Computed values

r2SCAN+D4 predicts that the dilithium peroxide (11-20) surface (space group P-6m2, No. 187) (9.3 Å film) has an EA of 2.16 eV.